DFT results

crystal & symmetry & case & theory & remark & substitution energy [eV] \\
\hline
stannite-type Cu$_{2}$ZnGeSe$_{4}$ & - & W atom occupying a Cu lattice site, site fraction 1/8 & r2SCAN & doubtful: a missing or small moment may come from starting with too little spin, or none & 3.31 \\
MgScAu$_{2}$Si$_{2}$ & Amm2 & Ge atom occupying a Si lattice site, site fraction 1/8 & r2SCAN & - & 0.09 \\
TiRhP & P31m & Se atom occupying a P lattice site (next to 6 Rh and 3 Ti), site fraction 1/9 & HSE06 & - & 1.33 \\
ordered InP$_{0.75}$Sb$_{0.25}$ & Pmm2 & Fe atom occupying an In lattice site (next to 2 P and 2 Sb), site fraction 1/16 & r2SCAN & - & 1.30 \\